{"formula": "Ta5Ge", "sg": "#65", "xc": "PET-OMat-S (machine-learned potential)", "volume per atom [Å³/atom]": 17.7}
{"formula": "ZrTiTe3", "sg": "#11", "xc": "PET-MAD-S 1.6 (machine-learned potential)", "volume per atom [Å³/atom]": 27.2}
{"formula": "Ag2Au6Ga2Sb", "sg": "Cm", "xc": "r²SCAN", "remark": "doubtful: it relaxed to a cell whose proportions differ from the given one's by over 8%", "volume per atom [Å³/atom]": 18.5}
{"formula": "Sc4Ta3NbO16", "sg": "#5", "xc": "r²SCAN", "volume per atom [Å³/atom]": 11.7}